formula & symmetry & system & functional & result \\
\hline
ordered Ga2Se0.5S2.5 & #1 & - & PET-MAD-S 1.6+D3(BJ) (machine-learned potential) & volume 21.7 Å³ per atom \\
AlInB6P4Sb4 & #8 & - & DFT (PBE) & mean distance from In to its nearest neighbour 2.354 Å; mean distance from Al to its nearest neighbour 2.244 Å \\
PaPt3 & P63/mmc & - & DFT (r2SCAN) & density of states within about 0.2 eV of the Fermi level 0.419 states/eV per atom \\
(110) CoNbO4 surface & #12 & 7.2 Å film & DFT (PBEsol) & mean distance to the nearest neighbour 1.843 Å; distance between the film's outermost nuclei 6.359 Å; shortest distance between two atoms 1.808 Å \\